Simulation summary

Formula; Case; Theory; Remark; Zn-O internuclear distance across the new bond in the optimized product structure [Å]
OH-covered wurtzite ZnO(0001) with 5.6 bridging OH groups per nm²; reaction OH* + phenol → OPh* + H2O (surface group's replacement), in-plane supercell area 1.08 nm²; r2SCAN+rVV10; "the polar slab has an unscreened field; the product isn't quite the equation's"; 1.95